YPtAl [P$\bar{6}$2m] was studied in PBEsol, where its frequency of the lowest Γ-point optical mode (negative values denote imaginary frequencies) equals 83.13 1/cm, its e-ph resistivity at room temperature (I ∥ ab) equals 77.61 uOhm cm, its phonon-induced electrical resistivity in the c direction at room temperature equals 24.46 uOhm cm, its λ equals 0.510 and its conduction-electron mean free path at room temperature equals 3.851 nm.